Computed values

Q: What does rev-vdW-DF2 give for FeV2Se5 (space group Cmcm)?
A: The density is 5.82 g/cm³, the energy above competing phases is 20 meV/atom and the states at Fermi level is 0.34 per eV per atom.